Simulation summary

We ran optB86b-vdW+SOC on HfCrPt4 [Pmmm] (remark: not the ground state) and found that its average DOS within approximately ±0.2 eV of the Fermi level is 0.706 states/eV per atom, its max. atomic spin moment ms is 1.993 μB and its magnitude of the largest atomic orbital magnetic moment is 0.055 μB.
We ran PBEsol on Al2NbRu [P4/mmm] and found that its average DOS within approximately ±0.2 eV of the Fermi level is 0.586 states/eV per atom, its mean Fermi speed is 4.057 10⁵ m/s, its arithmetic mean of the Voigt and Reuss shear moduli is 98.67 GPa, its E_VRH is 249.8 GPa, its c11 is 315.3 GPa and its c12 is 103.6 GPa.
We ran optB88-vdW on Ti4AuInN2 [P-6m2] and found that its average DOS within approximately ±0.2 eV of the Fermi level is 0.576 states/eV per atom.
When CuMoNbRu [P2/m] (in the TaNbRuCu lattice) is calculated with r2SCAN, the average DOS within approximately ±0.2 eV of the Fermi level is 0.775 states/eV per atom, the mean Fermi speed is 4.231 10⁵ m/s, the direction-averaged Drude plasma frequency is 5.614 eV and the direction-averaged ρλ is 8.230 10⁻¹⁶ Ω m².
We ran LDA on NbO [Pm-3m] and found that its average DOS within approximately ±0.2 eV of the Fermi level is 0.375 states/eV per atom.
When Mg4ScSr [F-43m] (+1.6% uniaxial strain parallel to [110]) is calculated with r2SCAN, the average DOS within approximately ±0.2 eV of the Fermi level is 0.748 states/eV per atom, the strain energy per atom is 1.359 meV per atom and the uniaxial stress (tension positive) is 0.920 GPa.
We ran r2SCAN on CGaTa2 MAX phase [P6_3/mmc] (+1.2% isotropic strain within the (0001) plane) and found that its average DOS within approximately ±0.2 eV of the Fermi level is 0.384 states/eV per atom, its strain energy per atom is 3.894 meV per atom and its average in-plane stress (tensile positive) is 3.486 GPa.
When Al2Ir2MgNiZr3 [Amm2] is calculated with r2SCAN, the average DOS within approximately ±0.2 eV of the Fermi level is 0.621 states/eV per atom.
We ran OFR2 on MgGa2 [P-62m] and found that its average DOS within approximately ±0.2 eV of the Fermi level is 0.394 states/eV per atom.
We ran HISS on Sn3CSi2 [Imm2] and found that its average DOS within approximately ±0.2 eV of the Fermi level is 0.208 states/eV per atom.
We ran HSE03 on MgHfCu2 [P4/mmm] and found that its average DOS within approximately ±0.2 eV of the Fermi level is 0.583 states/eV per atom and its mean Fermi speed is 4.927 10⁵ m/s.
When GaNb6Pd [Pm-3] is calculated with BLYP, the average DOS within approximately ±0.2 eV of the Fermi level is 1.523 states/eV per atom.